DFT results

crystal, space group, system, experimental value, method, remark, result
C6Nb3Ta2W(100) surface, C2/m, 9.4 Å film, -, DFT-PBEsol, -, average nearest-neighbor distance 2.144 Å; geometric slab thickness excluding atomic radii 7.923 Å; minimum interatomic distance 2.078 Å
ordered TiSi0.75Ge0.25, Fmmm, "Al_{Si} (next to 4 Si and 8 Ti), 16.7% Al", -, optB88-vdW, -, DOS near EF (about ±0.4 eV) 0.614 states/eV per atom
SrH4O3, Pmc21, -, -, HSE06@PBE, -, theoretical band gap 6.2 eV
BiSbTe3, R3m, -, -, PBE+D3(BJ), -, ΔHf -0.2 eV atom⁻¹
ordered Hf0.75Zr0.25O2, P1, "neutral V_{Hf} (site 1 of 3), 24-atom cell", -, revPBE, -, net spin magnetisation per cell 4 Bohr magnetons; maximum local spin moment 0.814 Bohr magnetons
CuO, P42/mmc, "(101) surface, 10.2 Å film", CuO (C2/c): work function 5.34 eV (photoemission), DFT-PBE, -, vacuum work function 5.4 eV
CGeSiSn, R3m, "neutral V_{Si}, 28-atom cell", -, DFT (LDA), -, DOS near EF (about ±0.4 eV) 0.191 states/eV per atom
HfS4V, P2/m, "sheet, 2 layers", -, PBE+D3(BJ), -, DOS near EF (about ±0.2 eV) 0.453 states/eV per atom; spin polarisation near the Fermi level 89.96 %; maximum local spin moment 1.042 Bohr magnetons
NbSe3TeW, Pm, "As_{Te} (next to 3 W), 1 in 4", -, rev-vdW-DF2, doubtful: it includes the strain energy of another functional's geometry, ΔE_sub 0.8 eV
MoTi, Cmmm, -, -, DFT (LDA), -, ΔHf -0.1 eV atom⁻¹
Ca (calcium metal), -, "(110) film, about 14 Å thick, with Sr for the outermost Ca", -, AM05, -, vacuum work function 2.5 eV
AsCuSiZr(100) surface, P4/nmm, 3.6 Å film, -, DFT (LDA), -, DOS near EF (about ±0.2 eV) 0.693 states/eV per atom
body-centered cubic wolfram(111) surface, -, 12.9 Å film, "work function 4.6 eV ((111) face, clean substrate before CO adsorption)", DFT-PBE, -, vacuum work function 4.1 eV
Sc2InN3, I4/mmm, -, -, DFT-PBE, -, a 3.236 Å; lattice parameter c 13.84 Å
ordered Ba0.5Sr0.5Si2, I-4m2, -, -, DFT-PBEsol, -, ΔHf -0.4 eV atom⁻¹
MgZn3O4, Amm2, "(010) surface, 11.9 Å film", -, DFT-PBE, -, electron affinity χ 5.8 eV
SrAg2, Imma, "(110) surface, 8.0 Å film", -, DFT-PBE, -, vacuum work function 2.6 eV
AlB4Ta, Pmmm, "Si_{Al}, 1 in 4", -, DFT-PBE, -, DOS near EF (about ±0.4 eV) 0.200 states/eV per atom
AsPRu(100) surface, Pmn21, 7.3 Å film, -, MACE-MPA-0 (machine-learned potential), -, specific surface energy 1.4 J m-2
Al2GaInSb4, Pm, "neutral V_{In}, 32-atom cell, from the pure elements", -, DFT-PBE, doubtful: it includes the strain energy of another functional's geometry, formation energy 1.5 eV
WPO5, P4/nmm, -, -, DFT (r2SCAN), doubtful, DOS near EF (about ±0.4 eV) 0.350 states/eV per atom
MgZnTe2, P3m1, "neutral Te-on-Zn antisite, 36-atom cell, from the pure elements", -, DFT-PBEsol, -, formation energy 2.3 eV
CdPb3S2Se2, I4/mmm, -, -, DFT-PBEsol, doubtful: the cell and its end members may not have kept one structure, formation energy referenced to the P4/mmm phases of Pb2SSe and Cd2SSe 23.16 meV/atom
In2Ge2O7 (indium digermanate), Fd-3m, -, -, PBE+D3(BJ), doubtful: it includes the strain energy of another functional's geometry, ΔHf -1.7 eV atom⁻¹
C3Ta2Ti2, R3m, "neutral V_{C} (site 2 of 3), 28-atom cell", -, DFT-PBEsol, "doubtful: the average over energy may be far from the value at the Fermi level itself, and can even change the other way", DOS near EF (about ±0.4 eV) 0.577 states/eV per atom
LiN6NaSi4, Cm, -, -, optB88-vdW, -, theoretical band gap 4.6 eV
Ni3Sb2Sn2(110) surface, C2/m, 11.3 Å film, -, DFT-PBE, -, DOS near EF (about ±0.2 eV) 0.357 states/eV per atom
LiCuS2, Pnnm, "(100) surface, 11.7 Å film", -, DFT-PBE, doubtful: it includes the strain energy of another functional's geometry, specific surface energy 0.2 J m-2
GaInSeTe, -, sheet, -, AM05, doubtful, ionisation energy 4.8 eV
Mo2S8SnTa, P-6m2, -, -, PBE+D3(BJ), -, volume 19 Å³ per atom
Mg3OSe5Zn3, R3, -, -, HSEsol, -, theoretical max. energy gap near EF 2.367 eV; theoretical HOMO-LUMO gap 2.367 eV
Ge2IrNiPd2, P-4m2, -, -, SevenNet-0 (machine-learned potential), without LO-TO splitting, highest phonon wavenumber at q = 0 (without LO–TO splitting) 232 cm⁻¹